- LaIrSn3, (100) surface slab, thickness ≈ 10 Å, indices referred to the ordered cell, Cd substituted for the outermost Sn: HSE12 DOS within ~0.2 eV of EF 0.315 states/eV per atom
- ordered Mg0.5Cd0.5S0.75Se0.25 (#8), (010) surface plane, 8.2 Å thick: HSE06 calculated lowest direct bandgap 3.266 eV
- AuSnSb (#198), (001) surface plane, 6.6 Å thick: WC (remark: doubtful: the cells may differ in a second way, such as a distortion that only some of them made, so their differences needn't come from the stated change) DOS within ~0.2 eV of EF 0.277 states/eV per atom
- D019 WCo3 (P63/mmc), Mg substituting for W, 1 in 6: PBEsol cell parameter a 5.042 angstrom, c-axis length 4.053 angstrom, average distance from the dopant site to its 12 nearest neighbors 2.551 angstrom, change in average atomic volume 0.060 %
- Sc3In2AlN6 (#10), carbon on the nitrogen site (next to 4 In and 2 Sc), with 8.33% carbon: HSE06 calculated widest band gap in the vicinity of the Fermi level 0.722 eV, calculated ε(lowest unoccupied) − ε(highest occupied) 0.000 eV, total magnetization of the cell 1 μB, largest atomic spin magnetic moment 0.483 μB
- MgZnS2 (Pnma), (010) surface, 5.5 Å film: LDA ionization potential 5.93 eV
- IrRh2Ni2Al5 (#160), (11-20) surface plane, 4.2 Å thick: HSE12s calculated E_gap 0.00 eV
- Sn2Si5CGe6 (#1), neutral tin vacancy, simulation box of 42 atoms: GFN1-xTB (tight binding) calculated widest band gap in the vicinity of the Fermi level 0.302 eV, calculated ε(lowest unoccupied) − ε(highest occupied) 0.000 eV
- chalcopyrite ZnSiP2 (I-42d): HSE06 calculated widest band gap in the vicinity of the Fermi level 1.977 eV, calculated ε(lowest unoccupied) − ε(highest occupied) 1.977 eV; vs experiment: band gap = 2.2 eV (approximate value)
- LaGa3 (#194), silicon on the gallium site, 1 of 18 replaced: PBEsol substitution energy 0.10 eV
- NpTe (#225), (110) surface plane, 4.3 Å thick: PET-OMat-S (machine-learned potential) surface energy γ 0.68 J m-2
- ScAuGa (P63/mmc), neutral Au-on-Ga antisite, 36-atom cell: HSE06 DOS within ~0.4 eV of EF 0.331 states/eV per atom